Computed values

crystal  case  theory  remark  result
amorphous In-Ga oxide (In:Ga = 1:1)  Ga atom (bonded to 4 O; 3.64 Å from the defect) at an O vacancy holding one H (charge +1; as H on metal; the missing O was bonded to 2 In and 1 Ga; nearest metals Ga at 1.7 Å, In at 2.2 Å, In at 2.3 Å, In at 3.6 Å and In at 3.7 Å)  HSE06 on r2SCAN geometries  such values missed their lab check; a learned potential made the glass; the sign means little, as η is near 1  C_Q (e²qQ/h) of ⁷¹Ga -20.0 MHz
4H-SiC(000-1) surface with every top C atom bearing one H, once 6.1 H/nm² have been adsorbed  reaction H(g) → H(surface), A = 0.98 nm² per surface cell  rev-vdW-DF2//r2SCAN+rVV10  r2SCAN+rVV10 missed its lab check on metals; a rebuilt layer, which a real surface needn't reach; on the hexagonally stacked one of this polytype's two terraces  mean energy change of the reaction on going from zero to this coverage -2.32 eV
amorphous Al<sub>2</sub>O<sub>3</sub>/amorphous InGaZn<sub>4</sub>O<sub>7</sub> heterostructure  O atom (bonded to 3 Al at 1.83 Å; 2.5 Å from the defect's centre; 5.0 Å into the amorphous Al2O3 from the interface) at an O vacancy with added N (charge -1; 5.3 Å into the amorphous Al2O3 from the interface) in a stack  HSE06 ΔSCF  atoms' shifts narrowly missed their lab check; one small model of the interface  oxygen 1s binding energy minus its average over the interior of the amorphous Al<sub>2</sub>O<sub>3</sub> lacking the defect -1.58 eV
amorphous In-Ga oxide (In:Ga = 1:2)  O atom (bonded to 2 In and 2 Ga; to 2 In and 1 Ga without the defect; 3.58 Å from the defect) at interstitial H (charge -1; as a hydroxyl; nearest metals Ga at 2.4 Å, Ga at 2.5 Å, Ga at 2.7 Å, Ga at 2.8 Å and In at 3.2 Å)  DFT (r2SCAN)  such values missed their lab check; a learned potential made the glass; it may ionize in a larger cell; metals trap two of the electrons, and in HSE06 such forms are almost never as stable as charge +1  ¹⁷O quadrupole coupling constant (C_Q) -3.37 MHz; asymmetry parameter η of the electric field gradient tensor 0.45
HfSiO<sub>4</sub> film on the Si(001) substrate  Si dangling bond (backed by two Si and one O) (charge +1; 1.0 Å into the Si from the interface; nearest its centre are Si at 0.0 Å, O at 1.6 Å and Si at 2.3 Å) in a stack  PBEsol on HSE06 geometries  atoms' shifts narrowly missed their lab check; one small model of the interface  defect-induced O 1s core-level binding-energy shift without final-state effects, for an individual atom 4.1 Å from the defect centre 0.33 eV; defect-induced O 1s core-level binding-energy shift without final-state effects, for an individual atom 4.2 Å from the defect centre 0.09 eV
Si substituting for Ni at the coincidence interface of Si-terminated NiSi2(111) with O-terminated α-quartz SiO2(0001)  antisite areal density 1/0.88 nm⁻², 7:4 coincidence-site supercell, twisted by 19.1°, with 2.4% and 2.4% strain on SiO<sub>2</sub>  RPBE  the same calculation in r2SCAN missed its lab check; an idealized interface, with no sites tried inside the SiO2; the partner has distorted; the conductor would break within itself first; the bare oxygen-rich face may have a lower form  Rice–Wang ΔW<sub>sep</sub> per antisite atom, antisite on the NiSi<sub>2</sub> fracture surface (negative = embrittling) -1.30 eV
glassy La<sub>2</sub>Si<sub>2</sub>O<sub>7</sub>  reaction Si-O + NH3 → Si-NH2 + H-O of one molecule with one Si-O bond, product, typical Si–O bond of 1.71 Å, attacked Si: 4 O, leaving O: 2 Si, 1 La at 88°, 127° to the bond  r2SCAN+rVV10  a learned potential made the glass; other bonds change too  attacked-Si Bader charge 3.16 e; net atomic charge of the leaving O from Bader analysis -1.51 e; atoms-in-molecules (AIM) net charge of the molecule's nitrogen -1.62 e; net Bader charge on the transferring H 0.65 e
sublimation Ag3(C5BrF6N2)3(s) → Ag3(C5BrF6N2)3(g) (C5BrF6N2 has SMILES FC(F)(F)c1n[n-]c(C(F)(F)F)c1Br)  orthorhombic molecular crystal in Pbca with 8 formula units in the unit cell  r2SCAN-D4//rev-vdW-DF2  the same calculation in rev-vdW-DF2 missed its lab check on differences between like compounds  ΔE<sub>sub</sub> (static, no vibrations) 211.4 kJ/mol; enthalpy of sublimation at 298 K, estimated as the static sublimation energy minus 2RT 206.4 kJ/mol; van der Waals (D4) contribution to the static-lattice sublimation energy 126.0 kJ/mol